rev-vdW-DF2 gives the reaction Ru(CH2CHCH2)2(cod)* → Ru(CH2CHCH2)(cod)* + CH2CHCH2* on Ru(0001) precovered with 7.5 O per nm² (1.59 nm² cell, cod: 1,5-cyclooctadiene) (remark: the saddle is mainly another motion than the bond's breaking) a d(Ru–C) at the transition state for the bond being cleaved of 2.60 Å, a ν‡ (magnitude of the imaginary frequency, fixed slab) of 93 cm-1, a net atomic Bader charges summed over the adsorbate in the transition state of 0.53 e and a zero-point energy contribution to the forward activation barrier of -0.05 eV.